| crystal | case | functional | remark | phononic thermal conductivity kph at 200 K [W/mK] | phononic thermal conductivity kph at 400 K [W/mK] | phononic thermal conductivity kph at 600 K [W/mK] |
|---|---|---|---|---|---|---|
| zinc-blende SiC | Ni_{i}, neutral defects at 1e20 cm⁻³ | r2SCAN + T-matrix and Boltzmann transport | this method missed its lab check; may not be converged in the phonon mesh | 330 | 188 | 133 |